{"formula": "α-Al₂O₃", "case": "pair made of La incorporated on the Al sublattice and Cl incorporated on the O sublattice, charge 0, spin 1/2, about C1 symmetry, nucleus: Al with 5 O at 1.79 to 1.95 Å and 1 Cl at 2.25 Å, 3.4 Å from the atom with the most spin", "xc": "r2SCAN on HSE06 geometries", "remark": "this charge is never the stable one; the sign means little, as η is near 1", "quadrupole coupling eQVzz/h of ²⁷Al [MHz]": -3.25}
{"formula": "wurtzite AlN", "sg": "P63mc", "case": "O on N's site next to Zr on Al's site, charge -1, spin 1/2, about Cs symmetry, nucleus: Al with 4 N at 1.87 to 1.89 Å, 2.95 Å from the atom with the most spin, mean of 2 alike", "xc": "r2SCAN on HSE06 geometries", "remark": "the sign means little, as η is near 1", "quadrupole coupling eQVzz/h of ²⁷Al [MHz]": 2.39}
{"formula": "monoclinic HfO2", "sg": "P21/c", "case": "Al on Hf's site next to Zr on Hf's site, charge 0, spin 1/2, about C1 symmetry, nucleus: Al with 6 O at 1.85 to 2.12 Å, part of the defect, 2.12 Å from the atom with the most spin", "xc": "PBEsol on HSE06 geometries", "remark": "a lower, rearranged state exists", "quadrupole coupling eQVzz/h of ²⁷Al [MHz]": 5.40, "net spin on the atom (in its Voronoi cell) [electrons]": -0.006}